Calculations on Sn4Zn2S3Se3 (space group P3m1) with HISS yield a calculated bandgap of 1.0 eV.

Calculations on ClCsHRb (space group R3m, No. 160) with HSE yield a calculated bandgap of 4.2 eV.

With mBEEF, we obtain for Al₃PtTa₂ (space group P6₃/mmc, No. 194) (in the unit cell of Ta₂NiAl₃) a calculated bandgap of 0.0 eV.

With HSE, we obtain for BeMgS₄Zn₂ (space group P4̄2m, No. 111) a calculated bandgap of 4.1 eV.

With r²SCAN, we obtain for AlO₄RbSi (space group I4̄, No. 82) a calculated bandgap of 5.1 eV.

With GGA-PBEsol, we obtain for Fe3GaZn2 (space group P6/mmm) (on the lattice of Fe3GaSn2) a calculated bandgap of 0.0 eV.

Calculations on Ba4CaTe5 (space group R-3m) (on the lattice of Ba4SrTe5) with HSE yield a calculated bandgap of 2.3 eV.

Calculations on CH₂N₄ (space group P1, No. 1) (pressurized to 6 GPa) with r2SCAN+D3(BJ) yield a calculated bandgap of 4.9 eV.

Calculations on LaGa2AlSb4 (space group C2/m) with GGA-PBEsol yield a calculated bandgap of 0.0 eV.

With RS-DDH, we obtain for C₆GeSi₅ (space group C222, No. 21) a calculated bandgap of 2.4 eV.

Calculations on BaPRu (space group P4/nmm, No. 129) with mBEEF yield a calculated bandgap of 0.0 eV.

With SOGGA11-X, we obtain for Au₃Cl₄Cu (space group I4̄2m, No. 121) a calculated bandgap of 2.9 eV.